DFT results

PBEsol run on hexagonal lithium peroxide, Fe replacing Li (site 1 of 2), 1 in 36 finished: substitution energy = 3.0 eV
r²SCAN run on pyrochlore yttrium iridate, In replacing Ir, 1 in 8 finished: substitution energy = -1.7 eV
PBEsol run on GaZn₃Hf₂ (space group Fmmm), Mg replacing Zn (site 2 of 2), 1 in 18 finished: substitution energy = 1.0 eV
r²SCAN run on NbAgCs₂S₄ (space group P1̄), Pb replacing Ag, 1 in 4 finished: substitution energy = 1.2 eV
PBEsol run on PtRhSr₆ (space group P3̄1c), Ag replacing Pt, 1 in 4 finished: substitution energy = 1.4 eV
HSE06+D3(BJ) run on Mo₄S₂Se₃Te₃ (space group P1), Cl replacing Te (site 3 of 3), 1 in 6 (remark: doubtful: a missing or small moment may come from starting with too little spin, or none) finished: substitution energy = 0.5 eV
PBEsol run on Mo₈Ta (space group I4/mmm), Pb replacing Mo (next to 6 Mo and 2 Ta), 1 in 24 finished: substitution energy = 2.5 eV
HSE06 run on Ba2Pt3Ga (space group Pmm2), Ge substituting for Ga, 1 in 4 finished: substitution energy = 0.0 eV
r2SCAN+D3(BJ) run on Zr2Sn3S5Se5 (space group P3m1), I substituting for Se (site 5 of 5), 1 in 15 finished: substitution energy = 0.3 eV
r²SCAN run on Ag₃PS₄ (silver thiophosphate) (space group Pmn2₁), Ir replacing P, 1 in 4 finished: substitution energy = 1.8 eV
PBEsol run on Sn₂Pb₄Se₅Te (space group P3m1), In replacing Pb (site 1 of 4), 1 in 12 finished: substitution energy = 0.4 eV
WC run on Cu₃Pt₄ (space group R3), Pd replacing Pt (site 1 of 2), 1 in 16 (remark: doubtful: it includes the strain energy of another functional's geometry) finished: substitution energy = 0.0 eV
r²SCAN run on NiHf₄Si (space group I422), Mn replacing Ni, 1 in 4 finished: substitution energy = 1.2 eV
BLYP run on Li₄TeO₅ (space group P1̄), Pb replacing Li (site 2 of 5), 1 in 16 (remark: doubtful: it includes the strain energy of another functional's geometry) finished: substitution energy = 4.0 eV
r²SCAN run on PdY₂Se (space group R3̄m), Te replacing Se, 1 in 7 finished: substitution energy = 0.9 eV
HSE06 run on MoP2 (space group Cmc21), In substituting for Mo, 1 in 12 finished: substitution energy = 4.9 eV